Compound	Symmetry	System	Theory	Volume per atom [Å^3/atom]
HgGaAsS	R3m, No. 160	-	DFT (LDA)	23.3
PtSe	R3m, No. 160	-	optB88-vdW	20.1
SbInS3	R3c	-	DFT-HSE06	25.6
Zr2MoAu	P4/mmm	-	AM05	18.6
Mg₆SeTe₅	R3, No. 146	-	BEEF-vdW	33.5
BaCa3H4N4	I4mm	-	TPSS	13.3
Ba₃InO	Pm3̄m, No. 221	+1% biaxial strain in the (001) plane	DFT-PBEsol	32.1
TiAlNb₂O₈	C222, No. 21	-	vdW-DF2	12.8
Rb₂HgF₅	P4/mmm, No. 123	-	PET-MAD-S 1.6 (machine-learned potential)	20.9
AuZnIn	F4̄3m, No. 216	-	PET-OMAD-S (machine-learned potential)	20.5
TaAu₃	P4/mmm, No. 123	-	r2SCAN+rVV10	17.3
SrNi2Si2N	I4/mmm	+3% uniaxial strain along [100]	DFT-HSE06	14.5
MgCd₂Sn₂Te₅	I4̄m2, No. 119	-	AM05	38.3
MgLaCuP2	Cm	-	PET-OMAD-S (machine-learned potential)	19.9
Ta₂TiSi₃C₆	P3m1, No. 156	-	MACE-MPA-0 (machine-learned potential)	12.3
MgP	P-6m2	-	DFT-r2SCAN	18.6